Calculated properties

compound	case	theory	remark	result
isolated Mg⁰–Xe⁰ atom pair	ΔE = E<sub>pair</sub> − ΣE_atom, lowest electronic state identified	scalar-relativistic PBE0	not checked against measurements	pair interaction energy at an interatomic distance of 3 Å 0.402 eV; pair interaction energy at an interatomic distance of 3.25 Å 0.209 eV; pair interaction energy at an interatomic distance of 3.5 Å 0.101 eV; pair interaction energy at an interatomic distance of 3.75 Å 0.044 eV; pair interaction energy at an interatomic distance of 4 Å 0.014 eV
α-cristobalite SiO2(101) with 4.9 single silanols per nm²	surface O atom (bonded to H and Si, and to Ir of the adsorbate; level with the adsorbate-free surface's top heavy atom) beside the adsorbed product of the step O-H* + Ir(EtCp)(cod) → O-Ir(cod)* + EtCpH (cod = 1,5-cyclooctadiene), coverage 0.61 per nm²	PBEsol ΔSCF on r2SCAN+rVV10 geometries	its lab check passed, but had no case like this; the product may have lower forms	O 1s XPS peak position on a binding-energy scale zeroed at the adsorbate-free surface's vacuum level and calibrated with one measured line 539.39 eV; O 1s CLS relative to the substrate component 1.45 eV
antipolar Pbca-Hf<sub>0.5</sub>Zr<sub>0.5</sub>O<sub>2</sub> with 6.25% of the host cations replaced by gadolinium and 1.56% of the oxygen sites left vacant to compensate	on a (111) polar-phase template at -3% epitaxial strain, in its own energetically favored orientation, one Hf<sub>15</sub>Zr<sub>15</sub>Gd<sub>2</sub>O<sub>63</sub> quasirandom configuration	r2SCAN+rVV10	not checked against measurements	pseudocubic lattice parameter, shortest axis 4.978 Å; intermediate pseudocubic lattice constant 5.040 Å; longest pseudocubic lattice constant 5.202 Å
low-density a-InGaZnO<sub>4</sub> model with ρ = 5.53 g·cm⁻³	O atom (bonded to 3 In and 1 Ga; 3.99 Å from the defect) at interstitial H (charge +1; as a hydroxyl; nearest metals Ga at 2.3 Å, Ga at 2.3 Å, Zn at 2.5 Å, In at 2.9 Å and In at 3.0 Å)	LAK on r2SCAN geometries	such values missed their lab check; a learned potential made the glass; includes a lasting rearrangement of the glass	C_Q (e²qQ/h) of ¹⁷O -1.99 MHz
amorphous Si<sub>36</sub>N<sub>22</sub>C<sub>28</sub>H<sub>54</sub> (SiCN:H, [H] = 39 at.%)	reaction Si-CH3 + HF → Si-F + CH4 of one molecule with one Si-CH3 bond, at one 1.85 Å Si–C linkage selected for a low-energy final state, target Si bonded to 2 N and 2 C, leaving C to 3 H and 1 Si, with Si–C–X angles of 108°, 110° and 114°	r2SCAN+rVV10	barely checked against measurements; the glass is a bond-switching model; probably about 0.2 eV too low, to judge by coupled cluster on molecules; the highest of 2 saddles	E(TS) − E(free molecule) − E(empty glass) 1.69 eV; E<sub>a</sub> (from the molecule's lowest state next to the bond) 1.82 eV
hydroxylated α-Al2O3(0001), with 15.3 bridging OH per nm²	band of the O-H stretch of weakly hydrogen-bonded OH bonded to two Al (3 modes per cell) at the reacting site after the step O-H* + MoCl5 → O-MoCl4* + HCl, 1.4 nm² cell	r2SCAN+rVV10	not checked against measurements; the product may have lower forms	infrared band strength per cell for out-of-plane polarisation 270 km/mol
Ta adatom on free-standing 1L 1H-MoSe<sub>2</sub> with one V_Mo point defect	as adsorbed, periodic sheet model with 80 atoms	r2SCAN+rVV10	-	absolute HOMO level on the vacuum scale, atom side -5.56 eV; LUMO energy relative to the vacuum level on the atom's side -5.40 eV
Zn(C<sub>2</sub>H<sub>5</sub>)<sub>2</sub>F* + MoO<sub>2</sub>F* → MoO<sub>2</sub>(C<sub>2</sub>H<sub>5</sub>)F* + Zn(C<sub>2</sub>H<sub>5</sub>)F* on Mo(110)	-	r2SCAN+rVV10//rev-vdW-DF2	the same calculation in rev-vdW-DF2 missed its lab check; a bond is so stretched that an adsorbate may be little more than its pieces; the barrier may be far too high, as the path may not begin at the reactant's lowest pose; only an estimate, as no saddle converged	activation energy E<sub>a</sub> (reference: reactants adsorbed separately) 1.34 eV